Computed values

According to HSE06, GaIn4BAs6 (Cm) (remark: doubtful: the gap is so narrow that the bands may be inverted) has an electron band mass of 0.04 mₑ.
At the PBEsol level, Mg2ScCu (P4mm) shows a formation energy of -0.11 eV per atom.
According to PBEsol, Ac2YTl3Te6 (C2/m) (+1% isotropic strain within the (010) plane) has a lowest ω_opt(Γ) (< 0 if imaginary) of 28.36 cm-1.
According to HSE12, Sr2PbSnO6 (P21/c) has a calculated bandgap energy of 2.74 eV.
According to CAM-B3LYP, Hg6S2Te3Se (P1) (remark: doubtful: it includes the strain energy of another functional's geometry) has an excess enthalpy over a mechanical mixture of Cmc21 Hg3SSe2 and Cmc21 Hg3STe2 of -13.44 meV/atom.
At the PBEsol level, SrAl2S2Se2 (Cccm) shows a mean atomic volume of 24.5 Å3/atom.
At the HSE06 level, Ir4Cu3 (R3) shows a mean atomic volume of 13.2 Å3/atom.
At the DD-r2SCANH level, hexagonal InGaO3 (P63/mmc) (uniaxially strained by -0.75% along [11-20]) shows a calculated minimum direct energy gap of 4.604 eV. Experimentally, unstrained InGaO3 (β-Ga2O3 type, C2/m) has a band gap of 3.3 eV (approximate).
At the SevenNet-0 (machine-learned potential) level, PbSnSSe (R3m) (P = 3 GPa) shows a mean atomic volume of 26.0 Å3/atom.
According to PBEsol, Zn2BiSbO6 (R-3) has a calculated bandgap energy of 2.12 eV.
At the HSE06 level, Ir4Sb4TeSe3 (R3) shows a calculated bandgap energy of 1.67 eV.
At the r²SCAN level, Cs2KInBr3Cl (Pm) shows an average nearest-neighbor distance around Br (CN = 6) of 3.473 Å and an average nearest-neighbor distance around Cl (CN = 6) of 3.400 Å.
At the r²SCAN level, KLi2BN2 (I4/mmm) shows a mean atomic volume of 11.6 Å3/atom.
At the r2SCAN+rVV10 level, VPbO2 (R-3m) shows a net magnetic moment μ of 0.46 μB per atom.
According to HSE06, Rb4HgP2 (R-3m) has a formation energy of -0.39 eV per atom.
According to r²SCAN, TaTiGe2Si2 (C2/m) has a mean atomic volume of 15.2 Å3/atom.
According to MACE-MPA-0+D3(BJ) (machine-learned potential), Bi2OS2 (P4/nmm) (+3% isotropic strain within the (110) plane) (remark: without LO-TO splitting) has a highest Γ-point phonon frequency of 497 cm-1.
At the PBEsol level, MgLa2SiO6 (C2/m) shows a lowest ω_opt(Γ) (< 0 if imaginary) of 44.32 cm-1, a ⟨ε_∞⟩ of 4.742 and a direction-averaged n(0) of 2.178.
At the HSE06 level, Ti2SO2 (C2) shows a formation energy of -2.32 eV per atom.
According to optB88-vdW, CsHS (P21/m) has a mean atomic volume of 29.3 Å3/atom.
At the rev-vdW-DF2 level, Ag2CuAsSe4 (I-4) shows a calculated bandgap energy of 0.00 eV.
According to HSE06, Na2LaBiTe3S (Pm) (remark: doubtful: it includes the strain energy of another functional's geometry) has a formation energy of -1.18 eV per atom.
According to PBEsol, LaRhIn5 (P4/mmm) has a mean atomic volume of 23.5 Å3/atom.
At the r²SCAN level, La6N2Se3S (C2) shows a formation energy of -1.98 eV per atom.
At the Stillinger-Weber (force field) level, ordered ZnS0.6Te0.4 (C2) (uniaxially strained by +3% along [010]) shows a lowest ω_opt(Γ) (< 0 if imaginary) of 103.9 cm-1.
At the r²SCAN level, MgSn4Se5 (R-3m) (-1% isotropic strain within the (0001) plane) shows an out-of-plane strain ε_⊥ for the (0001) orientation of 0.988 %.
According to PBEsol, NiCuAl2 (P3m1) has a calculated bandgap energy of 0.00 eV.
At the SevenNet-0 (machine-learned potential) level, Ga2Al3As5 (Cm) (-1.6% uniaxial strain along [100]) shows a lowest ω_opt(Γ) (< 0 if imaginary) of 74.55 cm-1.
According to PBEsol+D3(BJ), HgMg3Te2Se2 (Cmm2) (remark: doubtful: it includes the strain energy of another functional's geometry) has an excess enthalpy over a mechanical mixture of P-43m HgMg3Se4 and P-43m HgMg3Te4 of 15.93 meV/atom.
According to r²SCAN, CaRhZn2 (R3m) has a ρ_ab (phonon-limited, 300 K) of 21.47 uOhm cm, a phonon-limited electrical resistivity ρ_c at 300 K of 75.74 uOhm cm, a λ_e-ph of 0.561 and a 300 K electron mean free path of 5.862 nm.
At the optB88-vdW level, ScAlCl6 (C2) shows a mean atomic volume of 23.8 Å3/atom.
At the r2SCAN+rVV10 level, Y2Mn2CoRuGe4 (C222) shows a net magnetic moment μ of 0.70 μB per atom.